Ge substituting for B in BaB2VO6 [R-3] (1 in 8) was studied in TM, where its net spin magnetization integrated over the cell equals 5 μB and its max. atomic spin moment ms equals 1.480 μB. Within DFT-PBEsol, Tl incorporated on the Hg sublattice (Tl_Hg) (2-fold site) in monoclinic Hg3PI3 [Pm, no. 6] (on 1 of 12 sublattice sites) (remark: doubtful: the moment doesn't fit the electron count, so bands are partly filled on this k-mesh) is found to have a net spin magnetization integrated over the cell of 0.750 μB and a max. atomic spin moment ms of 0.133 μB. Within TM, a neutral Al vacancy (V_Al) (next to 1 P and 3 Sb) in trigonal GaAlPSb [P3m1, no. 156] (supercell of 48 atoms) (remark: doubtful) is found to have a net spin magnetization integrated over the cell of 0.214 μB and a max. atomic spin moment ms of 0.014 μB. A neutral O vacancy (V_O) (site 2 of 3) in clinopyroxene CoGeO3 (supercell of 40 atoms) was studied in r2SCAN+rVV10, where its net spin magnetization integrated over the cell equals 24 μB and its max. atomic spin moment ms equals 2.653 μB. In incorporated on the Pb sublattice (In_Pb) in rhombohedral MgPbF6 [R-3, no. 148] (on 1 of 4 sublattice sites) was studied in DFT (LDA), where its net spin magnetization integrated over the cell equals 1 μB and its max. atomic spin moment ms equals 0.132 μB. Within DFT (LDA), Al substituting for Sn in SnGeN2 [Ima2] (1 in 8) (remark: doubtful) is found to have a net spin magnetization integrated over the cell of 0.183 μB and a max. atomic spin moment ms of 0.069 μB. A neutral Se vacancy (V_Se) in tetragonal NpOSe [P4/nmm, no. 129] (supercell of 24 atoms) was studied in hybrid DFT (HSE06), where its net spin magnetization integrated over the cell equals 26 μB and its max. atomic spin moment ms equals 3.154 μB. Within DFT (r2SCAN), a neutral Cs vacancy (V_Cs) in cubic CsBaIrH6 [F-43m, no. 216] (supercell of 72 atoms) is found to have a net spin magnetization integrated over the cell of 1 μB and a max. atomic spin moment ms of 0.147 μB. A neutral O vacancy (Vac_O) (next to 3 Mg and 3 V) in monoclinic Mg2VO3 [C2/m, no. 12] (supercell of 48 atoms) was studied in DFT-PBEsol, where its net spin magnetization integrated over the cell equals 0.000 μB and its max. atomic spin moment ms equals 2.011 μB. Mo substituting for Sn in pyrite-type SnO2 [Pa-3] (25% Mo) was studied in r2SCAN+SOC, where its net spin magnetization integrated over the cell equals 1.996 μB, its max. atomic spin moment ms equals 1.707 μB and its maximum on-site orbital magnetic moment (absolute value) equals 0.147 μB. Within DFT (r2SCAN), a neutral Zn vacancy (V_Zn) (site 5 of 5) in trigonal MgZn5S5Se [P3m1, no. 156] (supercell of 36 atoms) (remark: doubtful: the moment doesn't fit the electron count, so bands are partly filled on this k-mesh) is found to have a net spin magnetization integrated over the cell of 0.751 μB and a max. atomic spin moment ms of 0.248 μB. Within optB86b-vdW, Sn incorporated on the Sb sublattice (Sn_Sb) (site 2 of 2) in tetragonal CsNaMg2Sb2 [P4mm, no. 99] (on 1 of 8 sublattice sites) (remark: doubtful) is found to have a net spin magnetization integrated over the cell of 0.308 μB and a max. atomic spin moment ms of 0.092 μB. Mn incorporated on the Fe sublattice (Mn_Fe) in langasite-type Sr3Fe3Si2SbO14 (on 1 of 6 sublattice sites) was studied in r2SCAN+rVV10 (remark: not the ground state), where its net spin magnetization integrated over the cell equals 29 μB and its max. atomic spin moment ms equals 3.920 μB. Within DFT-PBEsol, a neutral N vacancy (site 2 of 2) in Al4N3P [Cmc21] (48-atom cell) is found to have a net spin magnetization integrated over the cell of 1 μB and a max. atomic spin moment ms of 0.050 μB. Cl substituting for F (3-fold site) in NiF4 [P-1] (1 in 28) was studied in DFT (r2SCAN), where its net spin magnetization integrated over the cell equals 14 μB and its max. atomic spin moment ms equals 1.750 μB. Within DFT (LDA), Si substituting for P (next to 4 Al) in InGaAl2P4 [P2221] (1 in 16) (remark: doubtful) is found to have a net spin magnetization integrated over the cell of 0.220 μB and a max. atomic spin moment ms of 0.036 μB. Within DFT-PBEsol, Re incorporated on the Ta sublattice (Re_Ta) in trirutile MgTa2O6 (on 1 of 8 sublattice sites) is found to have a net spin magnetization integrated over the cell of 2 μB and a max. atomic spin moment ms of 0.989 μB. A neutral U vacancy (V_U) in tetragonal Rb2UO4 [I4/mmm, no. 139] (supercell of 35 atoms) was studied in PBEsol+SOC (remark: doubtful: the moment doesn't fit the electron count, so bands are partly filled on this k-mesh), where its net spin magnetization integrated over the cell equals 2.363 μB, its max. atomic spin moment ms equals 0.794 μB and its maximum on-site orbital magnetic moment (absolute value) equals 0.004 μB. Cd incorporated on the In sublattice (Cd_In) (next to 4 As) in rhombohedral In3Ga4P3As4 [R3m, no. 160] (on 1 of 9 sublattice sites) was studied in rMS-RPBEl (remark: doubtful), where its net spin magnetization integrated over the cell equals 0.482 μB and its max. atomic spin moment ms equals 0.042 μB. triclinic Na3Sr3La3O2F16 [P1, no. 1] (middle dopant pair) was studied in DFT (r2SCAN), where its net spin magnetization integrated over the cell equals 2 μB, its max. atomic spin moment ms equals 0.910 μB and its pair binding energy (negative = bound) equals 0.002 eV. A neutral Na vacancy (V_Na) (site 1 of 2) in trigonal Na3MoCl6 [P-31c, no. 163] (supercell of 40 atoms) was studied in r2SCAN+rVV10, where its net spin magnetization integrated over the cell equals 11 μB and its max. atomic spin moment ms equals 2.284 μB. Ta incorporated on the Pb sublattice (Ta_Pb) in rock-salt PbSe (on 1 of 16 sublattice sites) was studied in PBEsol+SOC (remark: doubtful), where its net spin magnetization integrated over the cell equals 0.936 μB. Within DFT-PBEsol, Si substituting for P (6-fold site) in KP [P212121] (1 in 16) is found to have a net spin magnetization integrated over the cell of 1 μB and a max. atomic spin moment ms of 0.165 μB. Pb substituting for Ag (3-fold site) in Ag2VAsO6 [P-1] (1 in 8) was studied in mTASK, where its net spin magnetization integrated over the cell equals 1 μB and its max. atomic spin moment ms equals 0.522 μB.